DFT results

Crystal	Symmetry	Case	Theory	Remark	Result
α-cristobalite SiO2(101) with 4.9 single silanols per nm²	-	reaction O-H* + TiCp(OMe)3 → O-Ti(C5H5)(OMe)2* + MeOH (first ligand exchange), 1.63 nm² cell	RPBE//r2SCAN+rVV10	r2SCAN+rVV10 missed its lab check on barriers	E_act (adsorbed reactants → TS) 0.86 eV; E(TS) − E(separated reactants) 0.78 eV; reverse energy barrier from the product state before desorption 0.88 eV; overall kinetic barrier (largest E_later − E_earlier over all pairs of states, counting desorption) 0.86 eV
monoclinic HfO2	P21/c	H on O's site, threefold O site, charge -1, H relaxed off the site	HSE06 (partly with r2SCAN force constants) + T-matrix	not checked against measurements; the defect's scattering is probably a little low; a charged defect's resonance can depend on the cell's size; the change in the bonds probably reaches beyond the atoms calculated; the host's anharmonic force constants fit less well than usual; rough, as an atom is too loosely held to be harmonic	lowest resonant phonon-scattering frequency, sharp or broad, from the scattering phase shifts 2.2 THz